According to r2SCAN+rVV10, the ligand transfer F* + SiCl2(CH3)2 → Cl* + SiFCl(CH3)2, which hands Cl to a top Sn atom (originally bonded to 6 F) on SnF4(001) slab (simulation cell with a 1.65 nm² cross-section parallel to the surface) (remark: this method missed its lab check on barriers; a higher saddle may lie on the way) has an intrinsic barrier from the adsorbed state of 0.74 eV, an energy of the transition state relative to the isolated reactants of 0.33 eV, a reverse activation energy from the adsorbed products of 1.58 eV and an overall barrier height with desorption, max(Ej − Ei) for state j after state i of 0.74 eV.